First-principles data

HSE06 run on ZrNi₃Ge₂ [P6₃/mmc], neutral Zr vacancy defect, 36-atom cell, chemical potentials of the pure elements (remark: doubtful: it includes the strain energy of another functional's geometry) finished: formation energy E_f = 3.68 eV
r²SCAN run on Mo5Se8Te2, neutral Te vacancy (site 2 of 2) in a sheet, 30-atom cell, from the pure elements finished: formation energy E_f = 2.31 eV
PET-OMat-S (machine-learned potential) run on Co₄Cu₇Al [Cm], neutral Co vacancy defect (next to 1 Al, 4 Co and 7 Cu), 36-atom cell, chemical potentials of the pure elements finished: formation energy E_f = 1.07 eV
r2SCAN+SOC run on WPt₁₄Pd [P4/mmm], neutral Pd-on-Pt antisite (site 3 of 5), 32-atom cell, chemical potentials of the pure elements finished: formation energy E_f = -0.07 eV
PBEsol run on Ge8Si5C3 [Cm], neutral Si vacancy (site 5 of 5), 48-atom cell, from the pure elements finished: formation energy E_f = 2.37 eV
r²SCAN run on La₅Rh₂Ge [Fmmm], neutral La-on-Rh antisite, 32-atom cell, chemical potentials of the pure elements finished: formation energy E_f = 2.93 eV
r²SCAN run on BaGdAuSe3 [Cmcm], neutral Se vacancy (next to 2 Au, 2 Ba and 2 Gd), 36-atom cell, from the pure elements finished: formation energy E_f = 1.83 eV
LDA run on Au₉CuIn₂ [P4/mmm], neutral Au self-interstitial, 24-atom cell, chemical potentials of the pure elements (remark: doubtful: it includes the strain energy of another functional's geometry) finished: formation energy E_f = 1.57 eV